CaIn4Pd [P21/m] | r2SCAN+SOC | density of states within about 0.4 eV of the Fermi level: 0.337 states/eV per atom